1. monoclinic AuBiO₂ (No. 12): DD-RSH-CAM calculated widest DOS gap near the Fermi level EF 2.491 eV, calculated HOMO-LUMO gap 2.491 eV
2. hexagonal Zn₃STe₂ (No. 186): DFT-r2SCAN calculated widest DOS gap near the Fermi level EF 0.840 eV, calculated HOMO-LUMO gap 0.840 eV
3. La3AgSnS7 (P63), Cl substituting for S (site 2 of 3), 1 in 14: Hartree-Fock (remark: doubtful) calculated widest DOS gap near the Fermi level EF 7.011 eV
4. monoclinic In₂GaAl₃Sb₆ (No. 6): DD-RSH-CAM calculated widest DOS gap near the Fermi level EF 1.013 eV, calculated HOMO-LUMO gap 1.013 eV
5. rhombohedral Mg₂ScSbO₆ (No. 146), neutral vacancy on the Mg sublattice (site 2 of 2), supercell size: 40 atoms: DFT-HSE06 calculated widest DOS gap near the Fermi level EF 4.466 eV, calculated HOMO-LUMO gap 0.424 eV, net spin magnetic moment per cell 2 μB, largest on-site spin moment 0.316 μB
6. ZnTiN2 (I-42d), neutral Ti vacancy, 40-atom cell: DFT-HSE06 (remark: doubtful) calculated widest DOS gap near the Fermi level EF 1.364 eV
7. Ba3PtO4 (I4/mmm), Fe substituting for Pt, 1 in 4: mBEEF calculated widest DOS gap near the Fermi level EF 1.238 eV, calculated HOMO-LUMO gap 0.681 eV
8. monoclinic ordered In₀.₅Ga₀.₅P₀.₂₅As₀.₇₅ (No. 6), Si-on-As substitution (site 6 of 6), 1 in every 12 substituted: DFT-r2SCAN calculated widest DOS gap near the Fermi level EF 0.269 eV, calculated HOMO-LUMO gap 0.000 eV
9. rhombohedral ordered Sc₀.₄Ga₀.₂Al₀.₄N (No. 160), Cd-on-Al substitution (site 2 of 2), 1 in every 8 substituted: optB86b-vdW (remark: doubtful: the moment doesn't fit the electron count, so bands are partly filled on this k-mesh) calculated widest DOS gap near the Fermi level EF 1.175 eV, calculated HOMO-LUMO gap 0.000 eV
10. monoclinic TiPt₂S₃Se₃ (No. 8), neutral vacancy on the S sublattice (site 1 of 3), supercell size: 27 atoms: optB88-vdW calculated widest DOS gap near the Fermi level EF 0.231 eV, calculated HOMO-LUMO gap 0.000 eV
11. trigonal ScGaAl₄N₆ (No. 156), P-on-N substitution (site 2 of 6), 1 in every 24 substituted: TPSS calculated widest DOS gap near the Fermi level EF 2.089 eV, calculated HOMO-LUMO gap 2.089 eV
12. rhombohedral Na₂TaBiO₆ (No. 146): DFT-HSE06 calculated widest DOS gap near the Fermi level EF 2.731 eV, calculated HOMO-LUMO gap 2.731 eV
13. orthorhombic BaSrCdAs₂ (No. 36), Te-on-As substitution (6-fold site), 1 in every 12 substituted: DFT-HSE06 calculated widest DOS gap near the Fermi level EF 1.141 eV, calculated HOMO-LUMO gap 0.000 eV
14. CuInGeO4 (Cc): B3LYP calculated widest DOS gap near the Fermi level EF 1.536 eV, calculated HOMO-LUMO gap 1.536 eV
15. rhombohedral Cu₂HfBr₆ (No. 148), neutral vacancy on the Cu sublattice, supercell size: 36 atoms: HSE06+D3(BJ) calculated widest DOS gap near the Fermi level EF 3.014 eV, calculated HOMO-LUMO gap 0.000 eV
16. orthorhombic NbCl₂BrI (No. 71), F-on-Cl substitution, 1 in every 12 substituted: GW (G₀W₀@r²SCAN) calculated widest DOS gap near the Fermi level EF 2.256 eV, calculated HOMO-LUMO gap 2.256 eV
17. triclinic Ga₄Al₂AsSb₅ (No. 1), In-on-Ga substitution (site 2 of 4), 1 in every 12 substituted: M08-HX calculated widest DOS gap near the Fermi level EF 2.820 eV, calculated HOMO-LUMO gap 2.820 eV
18. monoclinic BeP₂ (No. 15), Te-on-P substitution (site 1 of 5), 1 in every 16 substituted: DFT-HSE06 calculated widest DOS gap near the Fermi level EF 1.268 eV, calculated HOMO-LUMO gap 0.000 eV
19. orthorhombic CsB₂TaO₆ (No. 31): PBEsol0 calculated widest DOS gap near the Fermi level EF 5.650 eV, calculated HOMO-LUMO gap 5.650 eV
20. monoclinic KN₂O₂SF₅ (No. 11): LC-ωPBE calculated widest DOS gap near the Fermi level EF 11.36 eV, calculated HOMO-LUMO gap 11.36 eV
21. tetragonal ScAl₂N₃ (No. 119), Sn-on-Al substitution, 1 in every 10 substituted: DFT-HSE06 calculated widest DOS gap near the Fermi level EF 3.473 eV, calculated HOMO-LUMO gap 0.000 eV
22. monoclinic ScCuSnS₃ (No. 11): MS0 calculated widest DOS gap near the Fermi level EF 1.044 eV, calculated HOMO-LUMO gap 1.044 eV
23. GaAl5P6 (R3), Hg substituting for Al (site 2 of 3), 1 in 20: DFT (LDA) calculated widest DOS gap near the Fermi level EF 1.545 eV, calculated HOMO-LUMO gap 0.000 eV
24. rhombohedral Na₂TiTeO₆ (No. 146): DFT-PBEsol calculated widest DOS gap near the Fermi level EF 2.634 eV, calculated HOMO-LUMO gap 2.634 eV
25. Ga7AlP6As2 (Cmm2): r²SCAN+rVV10 calculated widest DOS gap near the Fermi level EF 1.642 eV, calculated HOMO-LUMO gap 1.642 eV
26. LuSBr (Pmmn), neutral H interstitial, 24-atom cell: rVV10 calculated widest DOS gap near the Fermi level EF 1.459 eV, calculated HOMO-LUMO gap 0.452 eV
27. rhombohedral K₃B₆O₁₀Cl (No. 160): DD-RSH-CAM calculated widest DOS gap near the Fermi level EF 9.399 eV, calculated HOMO-LUMO gap 9.399 eV
28. SrTiF5 (C2/c), neutral Ti vacancy, 28-atom cell: DFT-HSE06 calculated widest DOS gap near the Fermi level EF 4.288 eV, calculated HOMO-LUMO gap 4.288 eV, net spin magnetic moment per cell 0.000 μB, largest on-site spin moment 0.000 μB
29. tetragonal LiAg₃Cl₄ (No. 121): PBE0 calculated widest DOS gap near the Fermi level EF 4.158 eV, calculated HOMO-LUMO gap 4.158 eV
30. monoclinic CsCrP₂S₇ (No. 5), Sb-on-S substitution (site 4 of 4), 1 in every 28 substituted: DFT-HSE06 (remark: doubtful) calculated widest DOS gap near the Fermi level EF 1.823 eV, calculated HOMO-LUMO gap 1.823 eV, net spin magnetic moment per cell 11 μB, largest on-site spin moment 3.161 μB
31. trigonal Ba₃Ru₂NiO₉ (No. 164), Co-on-Ru substitution, 1 in every 4 substituted: DFT-HSE06 (remark: not the ground state) calculated widest DOS gap near the Fermi level EF 0.662 eV, calculated HOMO-LUMO gap 0.048 eV, net spin magnetic moment per cell 15 μB, largest on-site spin moment 2.881 μB
32. rhombohedral HfTeHI (No. 160): DD-r²SCANH calculated widest DOS gap near the Fermi level EF 2.197 eV, calculated HOMO-LUMO gap 2.197 eV